First-principles data

- orthorhombic Al3Au8Cu2 (space group No. 65): r2SCAN ⟨q_Bader⟩(Cu) 0.31 e, ⟨q_Bader⟩(Au) -0.84 e, ⟨q_Bader⟩(Al) 2.04 e
- monoclinic Pd6Mg5Y (space group No. 10): r2SCAN ⟨q_Bader⟩(Y) 1.66 e, ⟨q_Bader⟩(Mg) 1.58 e, ⟨q_Bader⟩(Pd) -1.59 e
- Ni5RuPt6 (space group Immm): r2SCAN ⟨q_Bader⟩(Ni) 0.42 e, ⟨q_Bader⟩(Ru) 0.42 e, ⟨q_Bader⟩(Pt) -0.42 e
- monoclinic Sc2PbK2O6 (space group No. 12): r2SCAN ⟨q_Bader⟩(K) 0.85 e, ⟨q_Bader⟩(Pb) 2.03 e, ⟨q_Bader⟩(Sc) 2.09 e, ⟨q_Bader⟩(O) -1.32 e
- trigonal NbAgRbBr6 (space group No. 163): r2SCAN+rVV10 ⟨q_Bader⟩(Rb) 0.86 e, ⟨q_Bader⟩(Ag) 0.54 e, ⟨q_Bader⟩(Nb) 1.98 e, ⟨q_Bader⟩(Br) -0.56 e
- orthorhombic Zn6Mg6La (space group No. 71): r2SCAN ⟨q_Bader⟩(La) 1.04 e, ⟨q_Bader⟩(Zn) -1.41 e
- trigonal Rb3LuB2O6 (space group No. 164): r2SCAN ⟨q_Bader⟩(Rb) 0.84 e, ⟨q_Bader⟩(Lu) 2.26 e, ⟨q_Bader⟩(B) 2.39 e, ⟨q_Bader⟩(O) -1.60 e
- orthorhombic NiFeY (space group No. 74): r2SCAN ⟨q_Bader⟩(Y) 1.46 e, ⟨q_Bader⟩(Fe) -0.47 e, ⟨q_Bader⟩(Ni) -0.99 e